First-principles data

Formula  Symmetry  System  Method  Result
VMgCaI6  P312  (0001) plane strained biaxially by +2%  HSE06+D3  highest spin moment of any atom 2.683 μ_B; energy relative to the unstrained structure 4.687 meV per atom; ⟨σ∥⟩ (tension positive) 0.925 GPa
SrCaO2  I41/amd  -  PBEsol  incompressibility 103 GPa
CaCuAs  P4/nmm  -  LDA  average DOS within approximately ±0.4 eV of the Fermi level 0.137 states/eV per atom
Al2Zr3Sc  P-4m2  lattice parameters set to ScZr3Sn2 values  r²SCAN  average DOS within approximately ±0.2 eV of the Fermi level 0.766 states/eV per atom; orientationally averaged unscreened plasma frequency 2.748 eV; ab-plane unscreened plasma frequency 3.011 eV; Drude ħω_p (c-axis component) 2.124 eV; orientation-averaged ρλ product 21.15 10⁻¹⁶ Ω m²; resistivity–mean free path product in the basal plane 17.77 10⁻¹⁶ Ω m²
CuAuBa2  R3m  -  PBEsol  average DOS within approximately ±0.2 eV of the Fermi level 0.669 states/eV per atom; ⟨vF⟩ 3.530 10⁵ m/s; Voigt–Reuss–Hill shear modulus 8.26 GPa; Young's modulus E in the Hill approximation 21.72 GPa; elastic constant C11 47.73 GPa; elastic constant C12 21.97 GPa
Sn4Cs4BrCl11  Pm  -  r²SCAN  E_f -1.63 eV atom⁻¹
Sn2Si3Ge3  Pm  -  SevenNet-0 (machine-learned potential)  softest optical mode frequency at q = 0 (negative if unstable) 51.74 1/cm
AlGa3N4  R3m  -  r²SCAN  V/N 11.1 A^3/atom